Simulation summary

1. orthorhombic Ag2GeTe2O (Cmc21, no. 36): MACE-MPA-0 (machine-learned potential) G_VRH 10.31 GPa, aggregate Young's modulus Y (VRH) 27.24 GPa, Poisson's ratio (Voigt–Reuss–Hill average) 0.321, longitudinal acoustic velocity (polycrystalline average) 2.647 km/s, transverse sound velocity v_t of the polycrystalline aggregate 1.360 km/s, elastic-constant Debye temperature T_D 149.7 K
2. tetragonal SnAlTi2 (I-4m2, no. 119): PET-OMat-S (machine-learned potential) bulk elastic modulus 109 GPa
3. zinc-blende GaSb (F-43m), +1.2% shear strain between [001] and [110]: N12 total energy per atom referenced to zero strain 0.447 meV/atom, shear stress 0.444 GPa
4. tetragonal ZnPd2Ta (P4/mmm, no. 123): PBEsol (remark: doubtful) mean carrier speed at the Fermi energy 5.582 10⁵ m/s